Computed values

- Hf<sub>5</sub>Re<sub>4</sub>Cu in P4/nmm, #129: DFT-r2SCAN net moment 0.0 μB/atom
- ScPdAl in P63/mmc: DFT-r2SCAN net moment 0.0 μB/atom
- γ-Na<sub>2</sub>BeF<sub>4</sub> in Pnma, #62: r2SCAN0 net moment 0.0 μB/atom
- Cr<sub>3</sub>Re in Pm-3n, #223: DFT-PBE net moment 0.0 μB/atom
- Sc<sub>3</sub>AlO<sub>6</sub> in R-3, #148: r2SCANh net moment 0.0 μB/atom
- CuMgNi3O5 in C2/m: r2SCAN+rVV10 net moment 0.0 μB/atom
- Cs2TlNbSe4 in I-42m: r2SCAN+rVV10 net moment 0.0 μB/atom
- MnCoPt in Imm2, #44: DFT-r2SCAN (remark: the magnetic order is undecided) net moment 0.0 μB/atom
- CeFeSi<sub>2</sub> in Cmcm, #63: DFT-PBE net moment 0.0 μB/atom
- KLuNb<sub>2</sub>O<sub>7</sub> in I-4m2, #119: DFT-HSE06 net moment 0.0 μB/atom
- Ti<sub>3</sub>Fe<sub>2</sub>Co<sub>2</sub>Si in P-4m2, #115: DFT-r2SCAN (remark: the magnetic order is undecided) net moment 0.2 μB/atom
- ScH3 in P63/mmc: DFT-r2SCAN net moment 0.0 μB/atom